Calculated properties

Ca1 S3 Sn2 in #164 was studied in PBEsol, where its median energy of the optical transitions equals 3.223 eV.